DFT results

formula, case, method, remark, result
"SiH3N(CH3)2 on tetragonal MoSi2(112), Si-terminated, precovered with (CH3)3CN (2.4 nm⁻²)", lateral cell area: 1.65 nm², rev-vdW-DF2, this method missed its lab check on clean surfaces, energy of adsorption (negative = exothermic) -0.38 eV
CH3OH on CH2CHCH2-precovered Mo(321) (2.7 CH2CHCH2/nm²), lateral cell area: 1.11 nm², RPBE//rev-vdW-DF2, the same calculation in rev-vdW-DF2 missed its lab check on clean surfaces, energy of adsorption (negative = exothermic) 0.11 eV; ΔE_ads relative to the clean surface (positive = weaker adsorption) 0.56 eV